Calculated properties

Task: estimate the rev-vdW-DF2 result for the reaction Ru(EtCp)* → Ru(cyclo[C(CHCH3)CHCHCHCH])* + H* on Ru(0001) (remark: this method missed its lab check).
Answer: forward barrier Ea,fwd, referenced to the adsorbed reactant 0.72 eV

Task: estimate the rev-vdW-DF2 result for the decomposition of surface-bound CH3C(CH2)(CH3)N to surface-bound CH3C(CH2)CH3 and nitrogen adatom on Mo(321) (remark: this method missed its lab check).
Answer: forward barrier Ea,fwd, referenced to the adsorbed reactant 0.90 eV

Q: What does rev-vdW-DF2 give for SiC(ads) → C(ads) + Si(ads) on Rh(211) (remark: this method missed its lab check)?
A: The forward barrier Ea,fwd, referenced to the adsorbed reactant is 0.44 eV.

Q: What does RPBE//rev-vdW-DF2 give for the decomposition of surface-bound H2O2 to surface-bound OOH and hydrogen adatom on Cu(111) (remark: a lower path, on which other bonds change too, may exist)?
A: The forward barrier Ea,fwd, referenced to the adsorbed reactant is 1.07 eV and the ETS relative to the gas-phase reactant is 1.14 eV.